| crystal | system | functional | mean distance to the nearest neighbour [Å] | height between the outermost atoms [Å] | distance from a replaced site to the nearest atom of the rest of the film [Å] |
|---|---|---|---|---|---|
| hafnium copper germanide Hf$_{2}$CuGe | film with its surfaces parallel to the (010) planes, roughly 8 angstroms thick, using the ordered phase's crystallographic axes, outermost copper atoms replaced by gold | PBEsol | 2.569 | 6.074 | 2.735 |